Calculated properties

Cu, (001)-oriented film, thickness of about 11 Å, with substitution of the outermost Cu by Ir by GGA-PBE -> average DOS within approximately ±0.2 eV of the Fermi level 0.966 states/eV per atom